formula & case & functional & remark & result \\
\hline
clean Pt(111) & reaction C4H9S* → C4H9* + S* at a full inhibitor layer of butanethiol (bound by BuSH → C4H9S* + ½ H2; 5.4 per nm²), 1.67 nm² cell & rev-vdW-DF2//r²SCAN+rVV10 & r2SCAN+rVV10 missed its lab check on layers' densities and losses; the products may lie far above their lowest places; the reference surface relaxed to a lower form & reaction energy (to the adsorbed products) 0.11 eV \\
hydroxylated ZrO2(-111) in the monoclinic phase, with 4.5 bridging OH/nm² & reaction [C4H9S]* + Zr(NMe2)4 → NMe2* + [C4H9S]Zr(NMe2)3 (Zr(NMe2)4 = tetrakis(dimethylamido)zirconium) at a full inhibitor layer of butanethiol (bound by BuSH + OH* → C4H9S* + H2O; 3.0 per nm²), less one molecule per cell,, 1.33 nm² cell & optB88-vdW//r²SCAN+rVV10 & not checked against measurements & reaction energy (from the separated reactants to the separated products) 0.56 eV \\
clean c-TaN(100), distorted & reaction Mo(cht)(CO)3 → Mo(cht)(CO)2* + CO* (Mo(cht)(CO)3 = tricarbonyl(cycloheptatriene)molybdenum), 1.54 nm² cell & r²SCAN+rVV10 & not checked against measurements; a structure isn't fully relaxed; the ideal slab's distortion is peculiar to this cell & reaction energy (from the separated reactants to the adsorbed products, with the surface annealed) -3.10 eV \\
OH-terminated amorphous Al2O3 (7.2 OH nm⁻²) & reaction O-H* + SiHCl3 → O-SiHCl2* + HCl, 1.11 nm² cell & ωB97M-V//r²SCAN+rVV10 & not checked against measurements; one patch of a glass that a learned potential made; other bonds change too; the slab has a lower form & reaction energy (from the separated reactants to the adsorbed products) -1.51 eV \\
Si(100)(2×1) saturated with one OH/H pair per dimer (all OH on one side of the row) & reaction O-[C3H9Si]* + Hf(NMe2)4 → O-Hf(NMe2)3* + [C3H9Si]NMe2 (Hf(NMe2)4 = tetrakis(dimethylamido)hafnium) at a full inhibitor layer of (dimethylamino)trimethylsilane (bound by SiMe3(NMe2) + H* → SiC3H9* + C2H7N; 3.4 per nm²), less one molecule per cell,, 1.18 nm² cell & HSE06-D3(BJ)//r²SCAN+rVV10 & not checked against measurements & reaction energy (from the separated reactants to the adsorbed products) 0.37 eV \\
amorphous MoO3 with 4.1 OH per nm² (a model of molybdenum's native oxide) & reaction [C5H5N]* + Ru(tmm)(CO)3 → [C5H5N]Ru(tmm)(CO)2* + CO (Ru(tmm)(CO)3 = tricarbonyl(trimethylenemethane)ruthenium) at a full inhibitor layer of pyridine (bound by pyridine → C5H4N* + H*; 2.0 per nm²), 1.46 nm² cell & rev-vdW-DF2//r²SCAN+rVV10 & not checked against measurements; a structure isn't fully relaxed; one patch of a glass that a learned potential made & reaction energy (from the separated reactants to the adsorbed products) 1.09 eV \\
OH-terminated wurtzite ZnO(0001) with a bridging hydroxyl density of 5.6 nm⁻² & reaction O-H* + HfCp(NMe2)3 → O-Hf(C5H5)(NMe2)2* + HNMe2 (HfCp(NMe2)3 = (cyclopentadienyl)tris(dimethylamido)hafnium), 1.08 nm² cell & r²SCAN+rVV10 & not checked against measurements; other bonds change too; the polar slab has an unscreened field & reaction energy (from the separated reactants to the adsorbed products) -2.72 eV; reaction energy (from the separated reactants to the separated products) -2.41 eV; desorption energy of the gaseous product 0.30 eV \\
OH-terminated amorphous HfO2 (6.7 OH nm⁻²) & reaction O-H* + HfCpCl3 → O-Hf(C5H5)Cl2* + HCl (HfCpCl3 = trichloro(cyclopentadienyl)hafnium) at a full inhibitor layer of butanethiol (bound by BuSH + OH* → C4H9S* + H2O; 3.3 per nm²), 1.19 nm² cell & HSE06-D3(BJ)//r²SCAN+rVV10 & not checked against measurements; one patch of a glass that a learned potential made & reaction energy (from the separated reactants to the separated products) -0.45 eV \\
clean Ru(0001) & reaction Hf(NMe2)4 → Hf(NMe2)3* + NMe2* (Hf(NMe2)4 = tetrakis(dimethylamido)hafnium) at a full inhibitor layer of benzenethiol (bound by PhSH → C6H5S* + ½ H2; 1.9 per nm²), 1.57 nm² cell & optB88-vdW//r²SCAN+rVV10 & not checked against measurements; the inhibitors move aside, over an unknown barrier & reaction energy (from the separated reactants to the adsorbed products) -0.15 eV \\
OH-terminated amorphous SiO2 (4.1 OH nm⁻²) & reaction O-H* + Ru(EtCp)2 → O-Ru(EtCp)* + EtCpH (Ru(EtCp)2 = bis(ethylcyclopentadienyl)ruthenium) at a full inhibitor layer of octylphosphonic acid (bound by OctPO3H2 + OH* → PC8H18O3* + H2O; 4.1 per nm²), less one molecule per cell,, 1.45 nm² cell & ωB97M-V//r²SCAN+rVV10 & not checked against measurements; one patch of a glass that a learned potential made; the reference layer relaxed to a lower form; the slab has a lower form & reaction energy (from the separated reactants to the adsorbed products) 1.32 eV \\
amorphous WO3 with 4.1 OH per nm² (a model of tungsten's native oxide) & reaction MoCl5 → MoCl4* + Cl* at a full inhibitor layer of 3-hexyne (bound by hexyne + H* → C6H11*; 2.7 per nm²), 1.46 nm² cell & r²SCAN+rVV10 & not checked against measurements; one patch of a glass that a learned potential made & reaction energy (from the separated reactants to the adsorbed products) -0.92 eV \\
a-Ta2O5/O-Ru(EtCp)* with 4.7 OH nm⁻², formed via O-H* + Ru(EtCp)(NC4H4) → O-Ru(EtCp)* + pyrrole & reaction Ru(EtCp)* + H2 → RuH* + EtCpH, 1.27 nm² cell & ωB97M-V//r²SCAN+rVV10 & not checked against measurements; one patch of a glass that a learned potential made; the slab has a lower form & reaction energy (from the separated reactants to the adsorbed products) 0.34 eV; reaction energy (from the separated reactants to the separated products) 2.25 eV; desorption energy of the gaseous product 1.92 eV \\
non-crystalline Si3N4 with 4.3 surface NH2 and 4.3 surface NH per square nanometer & reaction N-H* + Ru(EtCp)2 → N-Ru(EtCp)* + EtCpH (Ru(EtCp)2 = bis(ethylcyclopentadienyl)ruthenium) at a full inhibitor layer of phenol (bound by phenol → C6H5O* + H*; 1.7 per nm²), less one molecule per cell,, 1.16 nm² cell & rev-vdW-DF2//r²SCAN+rVV10 & not checked against measurements; its edge-sharing tetrahedra may be unusually reactive; one patch of a glass that a learned potential made; the slab has a lower form & reaction energy (from the separated reactants to the adsorbed products) 0.76 eV; reaction energy (from the separated reactants to the separated products) 2.13 eV \\
clean Co(0001) & reaction MoO2Cl2 → MoO2Cl* + Cl* at a full inhibitor layer of butylphosphonic acid (bound by BuPO3H2 → PC4H10O3* + ½ H2; 5.4 per nm²), 1.47 nm² cell & r²SCAN+rVV10 & not checked against measurements; the inhibitors move aside, over an unknown barrier & reaction energy (from the separated reactants to the adsorbed products) 1.31 eV \\
OH-covered wurtzite CoO(0001) (5.7 bridging OH/nm²) as a model for the native oxide on Co & reaction C2H5O* → C2H4O + H* at a full inhibitor layer of ethanol (bound by EtOH + OH* → C2H5O* + H2O; 5.7 per nm²), 1.40 nm² cell & r²SCAN+rVV10 & this method missed its lab check on layers' densities and losses & reaction energy (to the adsorbed products) 1.30 eV; reaction energy (to the separated products) 2.27 eV; desorption energy of the gaseous product 0.97 eV \\
a-Si2N2O surface with 1.7 NH2 nm⁻², 3.4 OH nm⁻² and 3.4 NH nm⁻² & reaction N-H* + Ru(PhEt)(Et-chd) → N-Ru(Et-chd)(PhEt·H)* (Ru(PhEt)(Et-chd) = (1-ethyl-1,4-cyclohexadiene)(ethylbenzene)ruthenium), 1.18 nm² cell & rev-vdW-DF2//r²SCAN+rVV10 & not checked against measurements; its edge-sharing tetrahedra may be unusually reactive; one patch of a glass that a learned potential made; the slab has a lower form & reaction energy (from the separated reactants to the adsorbed products) 0.47 eV \\
model ruthenium native oxide, disordered RuO2 on Ru(0001), OH density 3.8 per nm² & reaction O-H* + MoO2Br2 → O-MoOBr2(OH)*, 1.57 nm² cell & rev-vdW-DF2//r²SCAN+rVV10 & not checked against measurements; its electronic state is in doubt; one patch of a glass that a learned potential made; other bonds change too & reaction energy (from the separated reactants to the adsorbed products) -0.88 eV \\
clean W(110) & reaction MoOF4 → MoF4* + O* at a full inhibitor layer of butanethiol (bound by BuSH → C4H9S* + ½ H2; 6.1 per nm²), less one molecule per cell,, 1.48 nm² cell & r²SCAN+rVV10 & not checked against measurements; the reference layer relaxed to a lower form & reaction energy (from the separated reactants to the adsorbed products) -3.88 eV \\
Cl-terminated Si0.5Ge0.5(100)-(2×1) (one Cl per dimer atom) & reaction Cl* + SiH3Cl → H* + SiH2Cl2, 1.22 nm² cell & optB88-vdW//r²SCAN+rVV10 & not checked against measurements; one random arrangement of the alloy & reaction energy (from the separated reactants to the adsorbed products) -0.16 eV; reaction energy (from the separated reactants to the separated products) -0.04 eV; desorption energy of the gaseous product 0.12 eV \\
clean Mo(110) & reaction CoCp2 → C10H9Co* + H* (by C-H scission; CoCp2 = bis(cyclopentadienyl)cobalt), 1.12 nm² cell & r²SCAN+rVV10 & not checked against measurements & reaction energy (from the separated reactants to the adsorbed products, with the surface annealed) -4.95 eV \\
clean Cu(111) & reaction Ru(tmm)(CO)3 → Ru(tmm)(CO)2* + CO* (Ru(tmm)(CO)3 = tricarbonyl(trimethylenemethane)ruthenium) at a full inhibitor layer of butanoic acid (bound by nPrCOOH → C4H7O2* + ½ H2; 6.1 per nm²), less one molecule per cell,, 1.48 nm² cell & rev-vdW-DF2//r²SCAN+rVV10 & not checked against measurements; the inhibitors move aside, over an unknown barrier & reaction energy (from the separated reactants to the adsorbed products) 2.13 eV \\
4H-SiC(0001), with one H on each top Si atom & reaction Si-H* + Hf(NEtMe)4 → Si-Hf(NEtMe)3* + HNEtMe (Hf(NEtMe)4 = tetrakis(ethylmethylamido)hafnium), 1.56 nm² cell & HSE06-D3(BJ)//r²SCAN+rVV10 & not checked against measurements; on the hexagonally stacked one of this polytype's two terraces & reaction energy (from the separated reactants to the adsorbed products) -0.25 eV; reaction energy (from the separated reactants to the separated products) 0.26 eV; reaction energy (from the separated reactants to the separated products, with the surface annealed) -0.11 eV; desorption energy of the gaseous product 0.50 eV \\
pristine TiN(100) & reaction [C2H5S]* + Ru(tmm)(CO)3 → [C2H5S]Ru(tmm)(CO)2* + CO (Ru(tmm)(CO)3 = tricarbonyl(trimethylenemethane)ruthenium) at a full inhibitor layer of diethyl disulfide (bound by Et2S2 → 2 C2H5S*; 2.8 per nm²), less one molecule per cell,, 1.78 nm² cell & r²SCAN+rVV10 & not checked against measurements; other bonds change too & reaction energy (from the separated reactants to the adsorbed products) 0.09 eV; reaction energy (from the separated reactants to the separated products) 0.10 eV \\
adsorbate-free (111) surface of CoSi2 whose outermost trilayer is Si-Co-Si & reaction [C6H6N]* + Ru(tmm)(CO)3 → [C6H6N]Ru(tmm)(CO)2* + CO (Ru(tmm)(CO)3 = tricarbonyl(trimethylenemethane)ruthenium) at a full inhibitor layer of aniline (bound by aniline → C6H6N* + H*; 3.6 per nm²), less one molecule per cell,, 1.10 nm² cell & r²SCAN+rVV10 & not checked against measurements & reaction energy (from the separated reactants to the adsorbed products) -0.39 eV; reaction energy (from the separated reactants to the separated products) 1.36 eV \\